DFT results

Crystal & Symmetry & Case & Functional & Remark & Result \\
\hline
HfSn2PtS8 & C2/m & Ga substituting for Sn, 1 in 4 & HSE06 & doubtful: the k-mesh, or the interpolation on it, may be too coarse & computed width of the largest electronic gap close to E_F 1.411 eV \\
HfO₆V₂ & C2/m, #12 & Fe atom occupying a vanadium lattice site, 1 of 6 replaced & PBEsol & doubtful: the moment doesn't fit the electron count, so bands are partly filled on this k-mesh & computed width of the largest electronic gap close to E_F 0.721 eV; computed occupied-unoccupied gap 0.000 eV \\
CsLuTe₂ & R3̄m, #166 & neutral interstitial Te, supercell of 28 atoms & HSE06 & - & computed width of the largest electronic gap close to E_F 2.303 eV; computed occupied-unoccupied gap 2.303 eV \\
FFeO₃Sr₂ & I4mm, #107 & Ru atom occupying a Fe lattice site, 1 of 4 replaced & HSE06 & doubtful & computed width of the largest electronic gap close to E_F 1.649 eV; computed occupied-unoccupied gap 1.649 eV; total spin moment m_s of the cell 5.997 μ_B; maximum site-projected spin moment 4.072 μ_B \\